ScZnCsF6 (No. 149) by r2SCAN+SOC -> formation enthalpy -3.45 eV/atom
Y2CS (No. 160) by MS1 -> formation enthalpy -1.35 eV/atom
Zr2MoSe3Te3 (No. 8) by r2SCAN+rVV10 (remark: not the ground state) -> formation enthalpy -0.93 eV/atom
Zn4S2SeTe (No. 38) by r2SCAN+rVV10 -> formation enthalpy -0.80 eV/atom